Computed values

MgTa2O6 in P42/mnm, Ti on Ta's site, in the growth that favours it most by r2SCAN with HSE06 band edges (remark: further charges may be stable) => ΔEf(q = +1) with the Fermi energy at the VBM 2.54 eV, ΔEf(q = 0) with the Fermi energy at the VBM 1.73 eV, ΔEf(q = -1) with the Fermi energy at the VBM 2.34 eV, ΔEf(q = -2) with the Fermi energy at the VBM 6.32 eV
Y₂ZnSe₄ in Fd3̄m, Zn_Y center, at the defect's most favorable μ limit by r2SCAN+rVV10 with HSE06 band edges => ΔEf(q = +1) with the Fermi energy at the VBM 1.66 eV, ΔEf(q = 0) with the Fermi energy at the VBM 1.70 eV, ΔEf(q = -1) with the Fermi energy at the VBM 2.12 eV
O1-NiO₂, V_Ni center, atomic chemical potentials pinned by the products of host decomposition by r2SCAN+rVV10 with HSE06 band edges (remark: further charges may be stable) => ΔEf(q = +1) with the Fermi energy at the VBM 3.28 eV, ΔEf(q = 0) with the Fermi energy at the VBM 4.65 eV, ΔEf(q = -1) with the Fermi energy at the VBM 6.37 eV, ΔEf(q = -2) with the Fermi energy at the VBM 8.55 eV
Ca₂Hf₇O₁₆ in R3̄, V_Ca center, at the defect's most favorable μ limit by r2SCAN with HSE06 band edges => ΔEf(q = +4) with the Fermi energy at the VBM 2.62 eV, ΔEf(q = +2) with the Fermi energy at the VBM 2.33 eV, ΔEf(q = +1) with the Fermi energy at the VBM 2.88 eV, ΔEf(q = -1) with the Fermi energy at the VBM 4.92 eV, ΔEf(q = -2) with the Fermi energy at the VBM 6.20 eV
CsCdAsSe₃ in P2₁/c, N_Se center, Wyckoff site 4e at 0.34, 0.65, 0.63, growth conditions giving the lowest defect formation energy by r2SCAN+rVV10 with HSE06 band edges => ΔEf(q = +1) with the Fermi energy at the VBM 2.67 eV, ΔEf(q = 0) with the Fermi energy at the VBM 2.85 eV, ΔEf(q = -1) with the Fermi energy at the VBM 4.29 eV
Cu2MgSiTeSe3 in Cm, Al on Mg's site, in the growth that favours it most by r2SCAN with HSE06 band edges => ΔEf(q = +1) with the Fermi energy at the VBM -0.04 eV, ΔEf(q = 0) with the Fermi energy at the VBM 1.47 eV, ΔEf(q = -1) with the Fermi energy at the VBM 3.53 eV, ΔEf(q = -2) with the Fermi energy at the VBM 5.51 eV, ΔEf(q = -3) with the Fermi energy at the VBM 7.72 eV
rhombohedral YOF, Yᵢ center, at the defect's most favorable μ limit by r2SCAN with HSE06 band edges (remark: further charges may be stable) => ΔEf(q = +3) with the Fermi energy at the VBM -8.95 eV, ΔEf(q = +2) with the Fermi energy at the VBM -4.75 eV, ΔEf(q = +1) with the Fermi energy at the VBM 0.46 eV, ΔEf(q = 0) with the Fermi energy at the VBM 5.54 eV, ΔEf(q = -1) with the Fermi energy at the VBM 11.50 eV
CuIn2PS2 in I-4m2, interstitial H, in the growth that favours it most by r2SCAN with HSE06 band edges => ΔEf(q = +1) with the Fermi energy at the VBM 0.74 eV, ΔEf(q = 0) with the Fermi energy at the VBM 1.70 eV, ΔEf(q = -1) with the Fermi energy at the VBM 3.10 eV
ordered BeSn₀.₅Ge₀.₅P₂ in I4̄, Sb_Ge center, at the defect's most favorable μ limit by r2SCAN with HSE06 band edges (remark: further charges may be stable) => ΔEf(q = +1) with the Fermi energy at the VBM 0.36 eV, ΔEf(q = 0) with the Fermi energy at the VBM 1.67 eV
Mg₂SiO₄ in P3̄m1, Li_Mg center, Wyckoff 3f, x = 0.5, y = 0, z = 0.5, most favourable chemical potentials for this defect by r2SCAN with HSE06 band edges (remark: further charges may be stable) => ΔEf(q = 0) with the Fermi energy at the VBM 1.50 eV, ΔEf(q = -1) with the Fermi energy at the VBM 3.38 eV
Mg2HgCdS4 in I-42m, Hg vacancy, in the growth that favours it most by r2SCAN with HSE06 band edges (remark: further charges may be stable) => ΔEf(q = +4) with the Fermi energy at the VBM 1.12 eV, ΔEf(q = +3) with the Fermi energy at the VBM 1.40 eV, ΔEf(q = +2) with the Fermi energy at the VBM 1.28 eV, ΔEf(q = +1) with the Fermi energy at the VBM 2.62 eV, ΔEf(q = 0) with the Fermi energy at the VBM 2.91 eV, ΔEf(q = -1) with the Fermi energy at the VBM 3.55 eV
SrCa₂P₂ in P3̄m1, V_Ca center, at the defect's most favorable μ limit by r2SCAN+rVV10 with HSE06 band edges => ΔEf(q = -2) with the Fermi energy at the VBM 4.22 eV
SiS₂ in P2₁/c, Al_Si center, at the defect's most favorable μ limit by r2SCAN+rVV10 with HSE06 band edges (remark: further charges may be stable) => ΔEf(q = 0) with the Fermi energy at the VBM 1.12 eV, ΔEf(q = -1) with the Fermi energy at the VBM 2.28 eV
ZnTe in F4̄3m, V_Zn center, at the defect's most favorable μ limit by r2SCAN+rVV10 with HSE06 band edges (remark: further charges may be stable) => ΔEf(q = +2) with the Fermi energy at the VBM 2.19 eV, ΔEf(q = -1) with the Fermi energy at the VBM 1.83 eV, ΔEf(q = -2) with the Fermi energy at the VBM 2.53 eV
double perovskite Ba₂DySbO₆, N_O center, at the defect's most favorable μ limit by r2SCAN with HSE06 band edges => ΔEf(q = +1) with the Fermi energy at the VBM 1.58 eV, ΔEf(q = 0) with the Fermi energy at the VBM 2.91 eV, ΔEf(q = -1) with the Fermi energy at the VBM 5.14 eV
BiInSe₃ in R3m, Pb_Bi center, at the defect's most favorable μ limit by r2SCAN+rVV10 with HSE06 band edges => ΔEf(q = 0) with the Fermi energy at the VBM 0.68 eV, ΔEf(q = -1) with the Fermi energy at the VBM 0.69 eV